Computed values

crystal & system & functional & remark & mean electronic dielectric constant \\
\hline
monoclinic (P21/c) Hf$_{0.5}$Zr$_{0.5}$O$_2$ with S on 1.56% of the anion sites & stress-free, Hf$_{16}$Zr$_{16}$O$_{63}$S SQS supercell, one configuration & LDA & not checked against measurements & 5.29 \\
monoclinic (P21/c) HfO2 with Y on 6.25% of the cation sites and P on 6.25% of the cation sites & stress-free, one quasi-random Hf28Y2P2O64 cell & LDA & not checked against measurements & 4.78 \\
polar orthorhombic (Pca21) Hf$_{0.25}$Zr$_{0.75}$O$_2$ with Gd on 6.25% of the cation sites and compensating vacancies on 1.56% of the O sites & stress-free, Zr$_{23}$Hf$_7$Gd$_2$O$_{63}$ SQS supercell, one configuration & r2SCAN & not checked against measurements & 4.89 \\
monoclinic (P21/c) ZrO2 with Y on 6.25% of the cation sites and Mo on 3.12% of the cation sites & stress-free, one quasi-random Zr29Y2MoO64 cell & PBEsol & not checked against measurements & 5.39 \\
Ho-substituted m-phase HfO$_2$ (P21/c) with a Ho cation fraction of 18.8% and a compensating O-vacancy fraction of 4.69% & stress-free, Hf$_{26}$Ho$_6$O$_{61}$ SQS supercell, one configuration & PBEsol & not checked against measurements & 4.76 \\
Eu-substituted m-phase ZrO$_2$ (P21/c) with a Eu cation fraction of 12.5% and a compensating O-vacancy fraction of 3.12% & stress-free, Zr$_{28}$Eu$_4$O$_{62}$ SQS supercell, one configuration & PBEsol & not checked against measurements & 5.15 \\
(Ca, W) co-doped monoclinic Hf$_{0.5}$Zr$_{0.5}$O$_2$ (P21/c) with 3.12% Ca and 3.12% W on the cation sites & stress-free, Hf$_{15}$Zr$_{15}$CaWO$_{64}$ SQS supercell, one configuration & HSE06 & not checked against measurements & 4.41 \\
Ho-substituted m-phase Hf$_{0.5}$Zr$_{0.5}$O$_2$ (P21/c) with a Ho cation fraction of 12.5% and a compensating O-vacancy fraction of 3.12% & stress-free, Hf$_{14}$Zr$_{14}$Ho$_4$O$_{62}$ SQS supercell, one configuration & LDA & not checked against measurements & 4.99 \\
cation-codoped polar orthorhombic HfO$_2$ containing Ba (6.25% of cation sites) and Ta (12.5% of cation sites) & stress-free, Hf$_{26}$Ta$_4$Ba$_2$O$_{64}$ SQS supercell, one configuration & HSE06 & not checked against measurements & 4.51 \\
cation-codoped polar orthorhombic Hf$_{0.5}$Zr$_{0.5}$O$_2$ containing Ga (6.25% of cation sites) and P (6.25% of cation sites) & stress-free, Hf$_{14}$Zr$_{14}$Ga$_2$P$_2$O$_{64}$ SQS supercell, one configuration & HSE06 & not checked against measurements & 4.36 \\
P42/nmc tetragonal Hf$_{0.5}$Zr$_{0.5}$O$_2$, Pr on 12.5% of cation sites, compensating O vacancies on 3.12% of O sites & stress-free, Hf$_{14}$Zr$_{14}$Pr$_4$O$_{62}$ SQS supercell, one configuration & r2SCAN+rVV10 & not checked against measurements; the tetragonal cell is distorted, and is tetragonal only on average & 4.85 \\
cation-codoped polar orthorhombic ZrO$_2$ containing Ca (6.25% of cation sites) and Nb (12.5% of cation sites) & stress-free, Zr$_{26}$Nb$_4$Ca$_2$O$_{64}$ SQS supercell, one configuration & HSE06 & not checked against measurements & 4.74 \\
(La, Mo) co-doped monoclinic Hf$_{0.5}$Zr$_{0.5}$O$_2$ (P21/c) with 12.5% La and 6.25% Mo on the cation sites & stress-free, Hf$_{13}$Zr$_{13}$La$_4$Mo$_2$O$_{64}$ SQS supercell, one configuration & r2SCAN & not checked against measurements; the monoclinic phase is strongly distorted & 4.81 \\
tetragonal polymorph of Hf$_{0.5}$Zr$_{0.5}$O$_2$ (P42/nmc) with 6.25% of its cation sites taken by Al and 6.25% by P & stress-free, Hf$_{14}$Zr$_{14}$Al$_2$P$_2$O$_{64}$ SQS supercell, one configuration & r2SCAN+rVV10 & not checked against measurements; the tetragonal cell is distorted, and is tetragonal only on average & 4.67 \\
(Sc, W) co-doped monoclinic ZrO$_2$ (P21/c) with 12.5% Sc and 6.25% W on the cation sites & stress-free, Zr$_{26}$Sc$_4$W$_2$O$_{64}$ SQS supercell, one configuration & r2SCAN & not checked against measurements & 4.95 \\
(Sr, W) co-doped monoclinic ZrO$_2$ (P21/c) with 6.25% Sr and 6.25% W on the cation sites & stress-free, Zr$_{28}$Sr$_2$W$_2$O$_{64}$ SQS supercell, one configuration & HSE06 & not checked against measurements & 4.54 \\
tetragonal polymorph of Hf$_{0.5}$Zr$_{0.5}$O$_2$ (P42/nmc) with 9.38% of its cation sites taken by Sc and 9.38% by V & stress-free, Hf$_{13}$Zr$_{13}$Sc$_3$V$_3$O$_{64}$ SQS supercell, one configuration & r2SCAN & not checked against measurements; the tetragonal cell is distorted, and is tetragonal only on average & 5.05 \\
(Sc, Mo) co-doped monoclinic ZrO$_2$ (P21/c) with 12.5% Sc and 6.25% Mo on the cation sites & stress-free, Zr$_{26}$Sc$_4$Mo$_2$O$_{64}$ SQS supercell, one configuration & HSE06 & not checked against measurements & 4.63 \\
cation-codoped polar orthorhombic Hf$_{0.5}$Zr$_{0.5}$O$_2$ containing Ga (3.12% of cation sites) and P (3.12% of cation sites) & stress-free, Hf$_{15}$Zr$_{15}$GaPO$_{64}$ SQS supercell, one configuration & r2SCAN & not checked against measurements & 4.77 \\
polar orthorhombic (Pca21) Hf0.75Zr0.25O2 with Gd on 12.5% of the cation sites and compensating vacancies on 3.12% of the O sites & stress-free, one quasi-random Hf21Zr7Gd4O62 cell & PBEsol & not checked against measurements & 5.09 \\
polar orthorhombic (Pca21) Hf0.75Zr0.25O2 with Mg on 3.12% of the cation sites and compensating vacancies on 1.56% of the O sites & stress-free, one quasi-random Hf23Zr8MgO63 cell & HSE06 & not checked against measurements & 4.42 \\
P42/nmc tetragonal Hf$_{0.5}$Zr$_{0.5}$O$_2$, Tb on 18.8% of cation sites, compensating O vacancies on 4.69% of O sites & stress-free, Hf$_{13}$Zr$_{13}$Tb$_6$O$_{61}$ SQS supercell, one configuration & PBEsol & not checked against measurements; the tetragonal cell is distorted, and is tetragonal only on average; nearer to cubic than to tetragonal & 5.17 \\
polar orthorhombic (Pca21) HfO2 with Al on 6.25% of the cation sites and Mo on 3.12% of the cation sites & stress-free, one quasi-random Hf29Al2MoO64 cell & HSE06 & not checked against measurements & 4.41 \\
Li-substituted m-phase HfO$_2$ (P21/c) with a Li cation fraction of 6.25% and a compensating O-vacancy fraction of 4.69% & stress-free, Hf$_{30}$Li$_2$O$_{61}$ SQS supercell, one configuration & LDA & not checked against measurements & 4.78 \\